Calculations on LaRh2Al10 (Cmcm) with r²SCAN yield a C44 of 71.2 GPa, a C55 of 78.4 GPa and a C66 of 72.7 GPa. With r²SCAN, we obtain for CuSeO3 (Pbca) a C11 of 180 GPa, a C12 of 62.5 GPa, a C13 of 26.6 GPa, a C22 of 209 GPa, a C23 of 19.9 GPa and a C33 of 63.0 GPa. With r2SCAN+U, we obtain for Ba3Cr2O6 (R-3c) a C11 of 199 GPa, a C12 of 88.1 GPa, a C13 of 53.9 GPa, a C33 of 240 GPa, a C44 of 39.5 GPa and a C14 of 7.8 GPa. With r²SCAN, we obtain for LaSi5 (C2/m) a C46 of -9.5 GPa. With r2SCAN+rVV10, we obtain for Sm(NH2SO3)3·H2O (P-1) a C45 of -5.0 GPa, a C46 of -1.9 GPa and a C56 of 5.1 GPa. With r²SCAN, we obtain for Y3AuS6 (P-1) a C24 of -6.1 GPa, a C25 of 9.4 GPa, a C26 of 3.6 GPa, a C34 of -1.9 GPa, a C35 of 3.8 GPa and a C36 of 8.8 GPa. With r²SCAN, we obtain for Zn2Ca3Sr4 (C2/m) a C11 of 25.0 GPa, a C12 of 12.0 GPa, a C13 of 13.4 GPa, a C22 of 26.7 GPa, a C23 of 11.4 GPa and a C33 of 27.7 GPa. With r²SCAN, we obtain for PtPdCoV (I-4m2) a C11 of 263 GPa, a C12 of 158 GPa, a C13 of 150 GPa, a C33 of 299 GPa, a C44 of 131 GPa and a C66 of 136 GPa. With r2SCAN+rVV10, we obtain for C7H7BrN2O (P2_1) a C11 of 38.0 GPa, a C12 of 9.4 GPa, a C13 of 8.9 GPa, a C22 of 15.8 GPa, a C23 of 13.9 GPa and a C33 of 16.5 GPa. With r2SCAN+U, we obtain for FeLaO3 (Imma) a C11 of 303 GPa, a C12 of 107 GPa, a C13 of 117 GPa, a C22 of 265 GPa, a C23 of 130 GPa and a C33 of 340 GPa. With r²SCAN, we obtain for In2Sr5Ba5 (C2/m) a C46 of 0.6 GPa. Calculations on NH4ZrF5·H2O (P21/c) with r2SCAN+rVV10 yield a C46 of 5.7 GPa. With r²SCAN, we obtain for Al2Ga5Mg2 (P-1) a C45 of -0.6 GPa, a C46 of -0.7 GPa and a C56 of -6.9 GPa. With r²SCAN, we obtain for La2Au2In (P4/mbm) a C11 of 94.6 GPa, a C12 of 56.9 GPa, a C13 of 63.5 GPa, a C33 of 96.3 GPa, a C44 of 32.7 GPa and a C66 of 31.1 GPa. Calculations on Ta3Ni2Pt3 (Immm) with r²SCAN yield a C44 of 134 GPa, a C55 of 129 GPa and a C66 of 109 GPa. Calculations on TiHfN2 (P4/mmm) with r²SCAN yield a C11 of 516 GPa, a C12 of 205 GPa, a C13 of 122 GPa, a C33 of 613 GPa, a C44 of 148 GPa and a C66 of 237 GPa.